InGaZnO4 with an amorphous structure, O atom (of a hydroxyl; neighbours In at 2.05 Å (which has 6 O), In at 2.12 Å (6 O); H at 0.978 Å; 0.98 Å from the defect) at interstitial H (charge +1; as a hydroxyl; nearest metals Ga at 2.3 Å, In at 2.5 Å, Zn at 2.5 Å, In at 2.8 Å and In at 3.4 Å) by LAK ΔSCF on r2SCAN geometries (remark: a learned potential made the glass; includes a lasting rearrangement of the glass; without the cell's charged background, about 0.2 eV higher per unit of positive charge) -> O 1s core-level shift (CLS) from the mean O binding energy in the pristine film 0.67 eV
fluorinated (-111) surface of monoclinic HfO2 with 18.3 F atoms per nm², ligand transfer F* + SiFCl3 → Cl* + SiF2Cl2, which hands Cl to a top Hf atom (originally bonded to 5 F and 3 O), cell area 1.31 nm² by rev-vdW-DF2//r2SCAN+rVV10 (remark: not checked against measurements; other bonds change too; the product has a lower form; the starting site has a lower form; the surface is metastable, as it has a lower form) -> E_rxn, isolated reactants to isolated products 0.76 eV, ΔE_des of the gaseous product 0.65 eV
Lu-substituted wurtzite GaN (33.3% cation-site substitution), (0001) layer, +2% biaxial strain, one quasi-random Ga32Lu16N48 structure, lowest polarization-inversion path found with no constraint on the path, 48 formula units by LDA (remark: not checked against measurements) -> polarisation switching barrier 67.7 meV per formula unit
the reaction HfCl4* + SiH3* → HfCl3* + SiH3Cl* on Si-terminated HfSi(210) (axes b < c < a) by harmonic transition-state theory on r2SCAN+rVV10//rev-vdW-DF2 (remark: the same calculation in rev-vdW-DF2 missed its lab check on barriers) -> common logarithm of the rate constant of the forward reaction in s⁻¹ per site, at 200 °C and unit coverages 2.0, common logarithm of the rate constant of the forward reaction in s⁻¹ per site, at 300 °C and unit coverages 3.9, common logarithm of the rate constant of the forward reaction in s⁻¹ per site, at 400 °C and unit coverages 5.2, log10 kb (s⁻¹ per site, unit coverages) at 300 °C 8.0
bare (111)-oriented platinum surface, C atom (bonded to 3 H and C) of intact adsorbed acetic acid, surface coverage 0.94 nm⁻² by r2SCAN ΔSCF on r2SCAN+rVV10 geometries (remark: the hole is probably overscreened in this small cell; a charge-transfer final state, so the main line may lie higher) -> C 1s core-level binding energy relative to EF (calibrated against one experimental peak) 285.51 eV
a-In–Ga–Zn–O with cation ratio In:Ga:Zn = 2:1:2, O atom (bonded to 1 In and 2 Zn; to 2 In and 2 Zn without the defect; 3.03 Å from the defect) at interstitial H (charge -1; as H on metal; nearest metals Zn at 1.6 Å, In at 1.9 Å, Ga at 3.4 Å, Zn at 3.5 Å and Zn at 3.5 Å) by r²SCAN (remark: not checked against measurements; a learned potential made the glass; usually not the lowest form at this charge; without the cell's charged background, about 0.2 eV higher per unit of positive charge; with the core hole its sign may differ) -> O 1s binding energy shift without final-state effects, relative to the O average in the defect-free film -0.24 eV, initial-state contribution to the O 1s binding energy shift, referenced to the same atom with no defect present -0.03 eV
the reaction (CH3)2NNH2* → CH3N(CH2)NH2* + H* on Ir(111) precovered with 7.8 Cl per nm², 1.03 nm² cell by harmonic transition-state theory on optB88-vdW//rev-vdW-DF2 (remark: the same calculation in rev-vdW-DF2 missed its lab check on clean surfaces' barriers; the search may have missed a lower arrangement of the layer; may be too fast, as any rise to the separated fragments isn't counted) -> log10(kf/s⁻¹) at 200 °C 3.9, log10(kf/s⁻¹) at 300 °C 5.5, log10(kf/s⁻¹) at 400 °C 6.6
dissociation of adsorbed SiH2I2 into adsorbed SiH2I and adsorbed I on the Si-terminated (111) surface of NiSi2 precovered with 6.1 I per nm², A = 1.15 nm² by RPBE//rev-vdW-DF2 -> reverse activation barrier from the separately adsorbed products 0.43 eV, Ea,app (from the gas-phase reactant) 1.88 eV
gas-phase abstraction Sc(Me-amd)3 + OH → Sc(CH3NC(CH2)NCH3)(Me-amd)2 + H2O, Me-amd: N,N'-dimethylacetamidinate by ωB97X-D3(BJ) -> length of the reacting C–H bond in the first reactant 1.10 Å, MBO of the reacting C–H bond in reactant 1 0.94, Hirshfeld partial charge on the Sc atom of the first reactant 0.50 e, net atomic charge on the first reactant's reaction-site C from Hirshfeld population analysis -0.10 e
wurtzite AlN with Mg on 8.33% of the cation sites and Zr on 8.33% of the cation sites, (0001) film at +2% biaxial strain, one quasi-random Al40Mg4Zr4N48 cell, uniform polarization reversal through the layered hexagonal structure by r²SCAN (remark: the same calculation in r2SCAN+rVV10 missed its lab check; real films switch at far lower fields) -> intrinsic coercive field for forward switching, from the steepest slope of the energy path 21.3 MV/cm, intrinsic coercive field from max. dE/dP along the path, backward switching 20.9 MV/cm
gaseous InF3(thf), name: trifluoro(tetrahydrofuran)indium by binary-encounter-Bethe (BEB) theory on G0W0 levels//ωB97X-D3(BJ) (remark: not checked against measurements) -> electron-impact TICS at 100 eV 18.9 Å², electron-impact TICS at 200 eV 16.5 Å², electron-impact TICS at 500 eV 10.4 Å², electron-impact TICS at 1000 eV 6.55 Å²
free-standing La2O3 (0001) thin film of 6 cation layers (hexagonal, P-3m1), indexed on a 3.9 × 3.9 × 6.1 Å cell, 2×2 cell, bare, 1 Al for La per 53 Å² cell, dopants in the middle layers by r2SCAN+rVV10 (remark: not checked against measurements) -> avg. effective CN of Al 4.0, average nearest-neighbor bond length of Al 1.812 Å, mean QTAIM charge of Al 2.46 e, average change in bond vectors far from the dopants 0.12 Å